Compound, Case, Theory, Remark, "Log10 of the backward rate constant in s⁻¹ (300 °C, per site at unit coverages)"
SiBrI₂_ads → SiI₂_ads + Br_ads on silicon-terminated tetragonal MoSi₂(112), -, harmonic transition-state theory on rev-vdW-DF2, this method missed its lab check on barriers; a pose with a barely broken bond is lower; the surface itself rearranges, 4.2
surface step HI* + Cl* → HCl* + I* on an Mo(110) slab carrying 8.9 preadsorbed Cl atoms per nm², 1.12 nm² cell, harmonic transition-state theory on RPBE//rev-vdW-DF2, "the layer rearranges into a higher form than its reference, and a lower one may exist", 3.4